r2SCAN run on N5Ta4 (space group I4/m, No. 87), interstitial zinc (Zn_i) diffusion finished: Bader charge of Zn (at the transition state) = 1.22 e, magnetic moment of Zn (at the transition state) = 0 μB, relaxation volume (at the transition state) = 15.4 Å³, shortest Zn-N distance (at the transition state) = 1.96 Å